Computed values

With r2SCAN, we obtain for NaLi2In3Rh4F24 (R-3) an atomic volume of 13 A^3/atom.
With r2SCAN, we obtain for Na3SeF (P4/mbm, tetragonal) an atomic volume of 18 A^3/atom.
Calculations on KY2AgTe4 (Cmcm, orthorhombic) with r2SCAN+rVV10 yield an atomic volume of 32 A^3/atom.
Calculations on Ba6Au2Sc2HfO10 (I4/mmm) with r2SCAN yield an atomic volume of 19 A^3/atom.